First-principles data

According to r2SCAN+rVV10, MnTe$_6$Tl$_2$V$_2$ [C2/m, No. 12] has a calculated electronic band gap of 0.0 eV.
At the r2SCAN level, Ge$_2$O$_7$Ta$_2$ [Cmc2$_1$, No. 36] shows a shortest Ta–O bond length of 1.84 Å and a shortest Ge–O bond length of 1.86 Å.
According to r2SCAN+rVV10, C$_{10}$H$_8$CaCuO$_{11}$ [C2/c, No. 15] has a shortest H–O bond length of 0.97 Å, a shortest H–C bond length of 1.08 Å, a shortest C–O bond length of 1.25 Å, a d$_{NN}$(C–C) of 1.39 Å, a shortest Cu–O bond length of 1.96 Å and a shortest Ca–O bond length of 2.25 Å.
According to r2SCAN+U, MgO$_{12}$W$_4$ [P1, No. 1] has a calculated E$_g$ (with SOC) of 0.00 eV.
According to r2SCAN, B$_2$CaIr$_3$ [P6/mmm, No. 191] has a spectral reflectance R(λ) at 450 nm of 44 %, a spectral reflectance R(λ) at 550 nm of 47 %, a spectral reflectance R(λ) at 633 nm of 43 % and a spectral reflectance R(λ) at 650 nm of 41 %.
At the r2SCAN level, Au$_2$CuGa [P4/mmm, No. 123] shows a Re(ε) at 633 nm of -14 and an imaginary relative permittivity (2nk) at 633 nm of 14.
According to r2SCAN, BaGa$_2$Ir [P6$_3$/mmc, No. 194] has a bulk modulus of 75 GPa.
At the r2SCAN+rVV10 level, RbCuPuTe3 [Cmcm] shows a mean Rb Bader volume of 28.6 Å³, a mean Cu Bader volume of 16.4 Å³, a mean Pu Bader volume of 21.5 Å³ and a mean Te Bader volume of 43.5 Å³.
At the r2SCAN+rVV10 shifted to the HSE06 gap level, AgKSe$_3$U [Cmcm, No. 63] shows a refractive index extrapolated to infinite wavelength of 2.43, a clamped-ion dielectric permittivity ε(∞) of 5.91, a refractive index at 589 nm of 2.68, a zero-frequency electronic birefringence Δn(0) of 0.269, a birefringence at a wavelength of 589 nm of 0.455 and a direct absorption edge (α = 1 μm⁻¹) of 2.22 eV.
At the r2SCAN+rVV10 level, La$_2$PtTe [P6$_3$/mmc, No. 194] shows a number of electrons in occupied 5d states per La atom of 2.0, an occupied La 5d band center relative to the Fermi level of -2.71 eV, a number of electrons in occupied 4f states per La atom of 0.2, an occupied La 4f band center relative to the Fermi level of -2.57 eV, a number of electrons in occupied 5d states per Pt atom of 8.9 and an occupied Pt 5d band center relative to the Fermi level of -3.74 eV.
According to r2SCAN, Mn$_2$Ni$_9$V [P4/mmm, No. 123] has a V$_{zz}$ at the V nucleus of 0.29 ×10²¹ V/m², a η of the EFG at V of 0.00, a magnitude of C$_Q$(V) of 0.371 MHz, a highest zero-field quadrupole resonance frequency of the V nuclei of 0.079 MHz, a V$_{zz}$ at the Mn nucleus of 0.17 ×10²¹ V/m² and a η of the EFG at Mn of 0.00.
At the r2SCAN level, B$_2$Ru$_5$SiTa$_2$ [P4/mbm, No. 127] shows a bare conduction-electron plasma energy E$_p$ of 3.30 eV, an unscreened plasma energy (minimum over polarisation directions) of 1.80 eV, a solar-weighted absorptance of an optically thick sample of 49 %, a light transmittance τ$_v$ of a 10 nm layer of 17 %, a width of the hyperbolic region of 0.00 eV and an average interband contribution to Im(ε) in the 800–2500 nm range of 13.